formula; space group; system; functional; remark; result
4H-SiC; P63mc; Be on C's site, 4H polytype, quasi-cubic (k) C site, charge -2, no free-carrier scattering, averaged over directions; PBEsol (partly with r2SCAN force constants) + T-matrix and Boltzmann transport; "the same calculation in r2SCAN missed its lab check on dopants that give free carriers; the defect's scattering is probably a little low; the change in the bonds probably reaches beyond the atoms calculated"; "threshold defect concentration (10% decrease in lattice thermal conductivity κ_lat, 300 K) 1e+19 cm⁻³; threshold defect concentration (50% decrease in lattice thermal conductivity κ_lat, 300 K) 1.7e+20 cm⁻³"
amorphous InGaZnO4 of low density (4.75 g/cm³); -; "O atom (bonded to 1 In, 1 Ga and 1 Zn; 3.38 Å from the defect) at interstitial H (charge +1; as a hydroxyl; nearest metals In at 2.6 Å, In at 2.6 Å, Zn at 3.7 Å, Zn at 3.7 Å and Zn at 3.8 Å)"; r2SCAN; "not checked against measurements; a learned potential made the glass; without the cell's charged background, about 0.2 eV higher per unit of positive charge; with the core hole its sign may differ"; "initial-state oxygen 1s core-electron binding energy minus its mean value in the film without defects 0.51 eV; O 1s binding energy shift in the initial-state approximation, relative to the same atom without the defect 0.79 eV"
one Rh atom adsorbed on bare β-Mo2N-type tetragonal W2N(001); -; -; transition-state theory on RPBE with rev-vdW-DF2's prefactor; "the same calculation in r2SCAN+rVV10 missed its lab check on barriers; the surface is metastable, as it has a lower form"; "jump rate per path in the next-easiest direction after the easiest at 25 °C 8.5e-11 s⁻¹; jump rate per path in the next-easiest direction after the easiest at 100 °C 2.4e-06 s⁻¹; jump rate per path in the next-easiest direction after the easiest at 250 °C 0.27 s⁻¹; jump rate per path in the next-easiest direction after the easiest at 400 °C 170 s⁻¹"
HfZrO4; Pc; interstitial H, polar orthorhombic phase, Hf and Zr in alternate (001) planes, charge -1; r2SCAN; such values missed their lab check; "initial-state O 1s ΔBE referenced to the defect-free host (1 atom, distance to defect center 2.1 Å, algebraic minimum over 2 nonequivalent sites at that distance) -0.33 eV; initial-state O 1s core-level binding energy shift relative to the pristine crystal for an atom 2.1 Å from the defect center (higher value of 2 inequivalent site types at that distance) -0.09 eV; initial-state O 1s core-level binding energy shift relative to pristine bulk for an atom 2.3 Å from the defect center (3rd highest value among 3 inequivalent site types at that distance) -0.14 eV; oxygen 1s initial-state chemical shift in binding energy, referenced to the perfect lattice, for the atom with the 2nd highest value among 3 distinct kinds lying 2.3 Å from the centre of the defect -0.05 eV; initial-state O 1s core-level binding-energy shift relative to the perfect crystal (single atom 2.3 Å from the defect center, highest value among 3 inequivalent sites at that distance) 0.07 eV; initial-state O 1s BE shift vs. pristine bulk (one atom, 2.5 Å from defect center) 0.02 eV"
Ru; Fm-3m; interstitial H at the coherent twin boundary on (111); r2SCAN; -; "net atomic charge of H from Bader analysis, lowest-energy site in the fault -0.22 e; nearest-neighbor distance of H at the most stable fault site 1.907 Å; Bader charge of H far from the fault -0.21 e; distance between H and its closest neighboring atom, far from the fault 1.938 Å; ΔV_rel at a site remote from the fault plane 2.2 Å3"
V_O in a-In-Ga-Zn-O (In:Ga:Zn = 1:1:4); -; 156-atom model no. 6; HSE06 (relaxed in HSE06) + transition-state theory with r2SCAN prefactors; "a learned potential made the glass; not checked against measurements; corrected for the glass's own relaxation"; "Ea from an Arrhenius fit of the defect diffusivity over 100–400 °C, charge state +2 1.74 eV; log10 of the diffusion prefactor in cm²/s (charge +2, 100 to 400 °C) -1.6"
orthorhombic antipolar polymorph of Hf0.5Zr0.5O2 with Pbca symmetry; -; in-plane cell vectors of the polar phase's (001) plane scaled by -2% biaxial strain, own orientation of lowest energy, one special quasi-random Hf16Zr16O64 cell; PBEsol; not checked against measurements; energy relative to the polar orthorhombic Pca2_1 film -42.7 meV per formula unit
β-Si3N4; P63/m; B on Si's site next to interstitial H, charge 0, C1 symmetry, local vibrational mode: the 2nd highest of 4, a bend or wag of H across its bond to N; HSE06 at r2SCAN's lattice; -; harmonic vibrational wavenumber 1225 cm^-1
baddeleyite-type HfO2; -; interstitial nitrogen adjacent to interstitial hydrogen, charge 0, C1 symmetry, local vibrational mode: the highest of 4, mainly a stretch of N-H; r2SCAN; -; "harmonic vibrational wavenumber 3398 cm^-1; wavenumber ν̃ in the harmonic approximation for ²H on the defect's H site 2482 cm^-1; harmonic LVM frequency (defect nitrogen as ¹⁵N instead of ¹⁴N) 3391 cm^-1"
the reaction Co(CH2CHCH2)(CO)3(g) + 6 SiH2Cl2(g) → CoSi2(s) + 4 SiHCl3(g) + CH3CHCH2(g) + 3 CO(g) + 7/2 H2(g); -; -; ωB97M-V with measured sublimation enthalpies and rev-vdW-DF2's formation energy of the solid; this method missed its lab check; 298 K reaction enthalpy -2.32 eV
rutile GeO2; P42/mnm; vacancy of Ge next to interstitial H, charge -2, spin 1/2, about Cs symmetry, nucleus: Ge with 6 O at 1.77 to 1.96 Å, 4.34 Å from the atom with the most spin; r2SCAN on HSE06 geometries; -; "CQ(⁷³Ge) 19.8 MHz; atomic spin population (Voronoi partitioning) -0.001 electrons"
the reaction CH3N* → CH3* + N* on Si-terminated TaSi2(10-12); -; -; harmonic transition-state theory on optB88-vdW//rev-vdW-DF2; "the same calculation in rev-vdW-DF2 missed its lab check on barriers; the surface itself rearranges"; "log10 of the forward rate coefficient in s⁻¹ at 200 °C -4.5; log10 of the forward rate coefficient in s⁻¹ at 300 °C -1.2; log10 of the forward rate coefficient in s⁻¹ at 400 °C 1.0; log10 of the site-normalized backward rate constant in s⁻¹ at unit coverages, 300 °C -4.5"
non-crystalline In–Ga–Zn oxide with [In]:[Ga]:[Zn] = 2:1:1; -; "H atom (neighbours In at 1.91 Å (which has 5 O), In at 2.14 Å (5 O), In at 2.41 Å (5 O); nearest O at 2.61 and 2.79 Å) at an O vacancy holding two H (charge 0; as two H on metals; the missing O was bonded to 3 In and 1 Zn; nearest metals In at 2.0 Å, In at 2.2 Å, In at 2.3 Å, Zn at 3.1 Å and Ga at 3.6 Å)"; LAK on r2SCAN geometries; "such values missed their lab check, which had only other elements; a learned potential made the glass"; "²H C_Q 0.027 MHz; asymmetry parameter η of the electric field gradient tensor 0.77"
amorphous Al2O3 with 7.2 OH per 100 Å² of surface; -; reaction Si(nPr)Cl3 → Si(nPr)Cl2* + Cl* (Si(nPr)Cl3 = trichloro(propyl)silane), supercell area of 1.11 nm²; ωB97M-V//r2SCAN+rVV10; "r2SCAN+rVV10 missed its lab check on barriers; includes a surface proton's move; one patch of a glass that a learned potential made; the slab has a lower form"; activation barrier relative to the adsorbed state 1.03 eV
tetragonal As2BaCu6; #123; cell and coordinates from the r²SCAN meta-GGA; PBEsol; -; "ballistic conductance per unit area across the (001) plane 0.326 ×10¹⁵ S/m²; ballistic conductance per unit area across the (100) plane 0.477 ×10¹⁵ S/m²; ballistic conductance per unit area across the (110) plane 0.539 ×10¹⁵ S/m²; ballistic conductance per unit area across the (101) plane 0.481 ×10¹⁵ S/m²; ballistic conductance per unit area across the (111) plane 0.530 ×10¹⁵ S/m²"
pristine MgO (100) facet; -; "surface O atom (bonded to 4 Mg, and to Mo of the adsorbate; 0.5 Å above the adsorbate-free surface's top heavy atom) beside intact adsorbed MoO2Cl2, coverage 0.71 × 10¹⁴ cm⁻²"; r2SCAN+rVV10; a bond of the surface opens; "d_min(O–Mg) 2.19 Å; largest bond length d(O–Mg) 2.37 Å; O(surface)-Mo(adsorbate) bond distance 1.97 Å"
a-InGaO (In:Ga = 1:5); -; "Ga atom (bonded to 4 O; 3.93 Å from the defect) at an O vacancy (charge +2; the missing O was bonded to 3 Ga; nearest metals Ga at 2.0 Å, Ga at 2.2 Å, Ga at 2.3 Å, Ga at 3.2 Å and Ga at 3.9 Å)"; r2SCAN; "not checked against measurements; a learned potential made the glass; without the cell's charged background, about 0.2 eV higher per unit of positive charge; with the core hole its sign may differ"; "initial-state gallium 1s core-electron binding energy minus its mean value in the film without defects 0.43 eV; Ga 1s binding energy shift in the initial-state approximation, relative to the same atom without the defect 0.01 eV"
cubic Ir2La; #227; cell and coordinates from the r²SCAN meta-GGA; LAK; -; "ballistic conductance per unit area across the (001) plane 0.243 ×10¹⁵ S/m²; ballistic conductance per unit area across the (110) plane 0.224 ×10¹⁵ S/m²; ballistic conductance per unit area across the (111) plane 0.224 ×10¹⁵ S/m²"
isolated Al adatom on Mo(110); -; -; r2SCAN+rVV10; this method missed its lab check on barriers; Ea for hopping along the fast-diffusion direction 0.500 eV
cubic AlAs4In3; #215; titanium-on-aluminum substitution, chemically ordered alloy; r2SCAN+rVV10; -; "Bader charge on Ti for defect charge state q = +1 1.57 e; Bader charge on Ti for defect charge state q = 0 1.47 e"
aqueous cleavage of the Si-O bond of SiH-O at a corner of the cage Si4O6, whose other corners bear H (a cluster model of hydrogen silsesquioxane) by water (helped by H3PO4); -; 3 additional explicit H₂O, etchant at 1 mol L⁻¹, associative reaction path; LC-ωPBE-D3(BJ)/SMD//B3LYP-D4; "this method missed its lab check; the change with temperature is unreliable; a lower path may exist"; "per-bond log10 TST rate (rate in s⁻¹) for 1 M etchant at T = 80 °C 3.2; per-bond log10 TST rate (rate in s⁻¹) for 1 M etchant at T = 160 °C 3.2"
transfer of one oxygen atom from adsorbed MoOCl2 to the Mo/N-terminated β-Mo2N(001) surface to leave adsorbed MoCl2; -; -; r2SCAN+rVV10//rev-vdW-DF2; the same calculation in rev-vdW-DF2 missed its lab check; transition-state energy relative to the adsorbed reactant 1.05 eV
OH-terminated α-cristobalite SiO2(101) bearing 4.9 single Si–OH groups per square nanometer; -; "C atom (in a molecule with no bond to the surface; bonded to 3 H and C) of intact adsorbed butanal, coverage 0.61 × 10¹⁴ cm⁻²"; HSE06 ΔSCF on r2SCAN+rVV10 geometries; "not checked against measurements; at best metastable, as a reacted form is lower"; core-level C 1s binding-energy shift (relative to C bonded to 3 H and C in gaseous butanal) -0.35 eV
β-Ga2O3; #12; scandium-on-gallium substitution, oct. Ga site, charge state 0; r2SCAN; -; "scandium–oxygen distance for the 3 closest oxygen neighbors 2.04 Å; spring constant along the Sc–O axis for each of the 3 nearest O atoms 7.3 eV/Å²; 4th shortest Sc–O interatomic distance 2.13 Å; bond-stretching force constant k between Sc and its 4th closest O atom 4.2 eV/Å²; Sc–O distance (5th to 6th nearest O atoms) 2.18 Å; Sc–O stretching force constant for the 5th to 6th nearest O atoms 2.7 eV/Å²"